First-principles data

Formula & Symmetry & System & Theory & Result \\
\hline
PbCdSe2 & R3m & - & SevenNet-l3i5 (machine-learned potential) & lowest zone-center optical phonon frequency (negative if imaginary) 18.17 cm⁻¹ \\
Pt$_6$InBi & P4/mmm, no. 123 & [001] axis strained uniaxially by -0.75% & SevenNet-0 (machine-learned potential) & mean atomic volume 17.4 Å3/atom \\
C$_3$Si & P$\bar{4}$m2, no. 115 & (001)-plane biaxial strain: +1% & Tersoff (force field) & energy relative to the unstrained structure 28.55 meV/atom; average in-plane normal stress (+ tensile, − compressive) 41.62 GPa \\
Sr$_2$HfTiO$_6$ & P4/mmm, no. 123 & - & GLLB-SC & electron effective mass m* 0.89 m₀ \\